DFT results

hexagonal SrMn2H6 [P6/mmm] / DFT-PBEsol / softest optical mode frequency at q = 0 (negative if unstable) 129.8 1/cm